Ta3Nb4Sn [P4/mmm] was studied in DFT-r2SCAN, where its Ta 5d partial density of states at the Fermi level per eV per Ta atom equals 0.80, its Nb 4d partial density of states at the Fermi level per eV per Nb atom equals 0.92, its Sn 5s partial density of states at the Fermi level per eV per Sn atom equals 0.074 and its Sn 5p partial density of states at the Fermi level per eV per Sn atom equals 0.26.